Simulation summary

orthorhombic Al2NiLu (space group Cmcm, No. 63) / PBEsol / atomic volume 16.5 Å³/atom
HfVSe2S2 (space group P-3m1), 2 + 2 superlattice / HSE06+D3(BJ) / largest local spin magnetic moment μ_spin 1.190 μ_B
tetragonal Sn2AuPdCu2 (space group I4mm, No. 107), (1,1) superlattice / HSE06 (remark: doubtful: it includes the strain energy of another functional's geometry) / E_form -0.23 eV per atom
orthorhombic Ni2Cu2RhTi (space group Imm2, No. 44), (1,1) superlattice / PET-OMat-S (machine-learned potential) / E_form -0.21 eV per atom